Simulation summary

According to r²SCAN, Cd on the In site (4-fold site) in a sheet of In<sub>2</sub>ZnS<sub>4</sub> (1 in 8) (remark: doubtful) has a vacuum work function of 5.85 eV.

At the PBEsol level, the (100) surface of IrCs<sub>2</sub>ClBr<sub>5</sub> (I4mm, tetragonal) (3.7 Å film) shows a vacuum work function of 5.69 eV.

According to r2SCAN+D3(BJ), the (001) surface of In<sub>2</sub>IrO<sub>6</sub> (Pnnm, orthorhombic) (8.7 Å film) has a vacuum work function of 5.01 eV.

According to PBEsol, the (11-20) surface of CuMgS<sub>2</sub> (P3m1, trigonal) (7.6 Å film) has a vacuum work function of 5.61 eV.

At the PBEsol level, a (010) thin film of Ni<sub>2</sub>PdP (about 8 Å thick (on the ordered crystal's own axes), with Rh for the outermost Pd) shows a vacuum work function of 4.72 eV.

According to PBEsol, the (10-10) surface of Mn<sub>2</sub>Ge (P6<sub>3</sub>/mmc, hexagonal) (3.6 Å film) has a vacuum work function of 4.39 eV.

According to OFR2, the (111) surface of GaRh<sub>3</sub> (Pm-3m, cubic) (13.1 Å film) has a vacuum work function of 4.91 eV.

At the HSE06 level, a (100) film of CaPdNiP2 (about 8 Å thick) shows a vacuum work function of 3.94 eV.

At the rVV10 level, a 2D sheet of SnVZrSe<sub>6</sub> (Cm, monoclinic) (2 layers) shows a vacuum work function of 5.68 eV.

At the PBEsol level, the (100) surface of Ga<sub>2</sub>IrTi<sub>5</sub> (I4/mmm, tetragonal) (6.8 Å film) shows a vacuum work function of 4.57 eV.

At the HSE06 level, the (11-20) surface of Ti4C2PSe (P-6m2) (6.4 Å film) shows a vacuum work function of 4.27 eV.

According to PBEsol, the (010) surface of Ni<sub>2</sub>TiHf (P2<sub>1</sub>/m, monoclinic) (5.9 Å film) has a vacuum work function of 4.10 eV.

At the PBEsol level, the (001) surface of Ag3Te2 (P-421m) (5.1 Å film) shows a vacuum work function of 4.99 eV.

According to HSE06, the (11-20) surface of Zr<sub>4</sub>C<sub>2</sub>TeSe (P-6m2, hexagonal) (8.7 Å film) has a vacuum work function of 3.66 eV.

At the PBEsol level, Ti on the Cr site (next to 2 Br and 4 Te) in a sheet of Cr<sub>2</sub>Te<sub>2</sub>BrI (1 in 12) (remark: doubtful) shows a vacuum work function of 5.22 eV.

According to HSE06, the (10-10) surface of ZrTiMn4 (P-3m1) (8.3 Å film) has a vacuum work function of 3.54 eV.

According to MVS, the (111) surface of L12 ZnCu<sub>3</sub> (8.4 Å film) has a vacuum work function of 4.80 eV.

At the LDA level, the (001) surface of Al<sub>2</sub>GaMg<sub>2</sub> (P2/m, monoclinic) (6.9 Å film) (remark: doubtful) shows a vacuum work function of 4.17 eV.

According to LDA, the (10-10) surface of Hf3RhCo2Al3 (P-62m) (17.8 Å film) has a vacuum work function of 4.17 eV.

According to r²SCAN, a (10-10) thin film of In<sub>3</sub>RhCa<sub>3</sub>Ge<sub>2</sub> (about 13 Å thick (on the ordered crystal's own axes), with Sr for the outermost Ca) has a vacuum work function of 2.65 eV.

At the PBEsol level, the (101) surface of Ru<sub>2</sub>LaP<sub>2</sub> (I4/mmm, tetragonal) (3.8 Å film) shows a vacuum work function of 4.49 eV.

At the LDA level, the (100) surface of GaRh<sub>2</sub>V (I4/mmm, tetragonal) (7.8 Å film) shows a vacuum work function of 4.72 eV.

According to HISS, a (110) film of CaLaCuGa (about 10 Å thick, with Sr for the outermost Ca) has a vacuum work function of 2.71 eV.

At the HISS level, the (100) surface of Co<sub>2</sub>RuTa (I4/mmm, tetragonal) (7.4 Å film) shows a vacuum work function of 4.32 eV.